Calculated properties

amorphous InGaZnO₄ quenched at 3 K/ps, O atom (bonded to 1 Ga and 2 Zn; 3.06 Å from the defect) at an O vacancy (charge 0; the missing O was bonded to 3 In; nearest metals In at 1.9 Å, In at 2.0 Å, In at 2.1 Å, Zn at 2.9 Å and Ga at 3.4 Å) by HSE06 on r²SCAN geometries (remark: such values missed their lab check; a learned potential made the glass) -> oxygen-17 quadrupolar coupling C_Q 5.39 MHz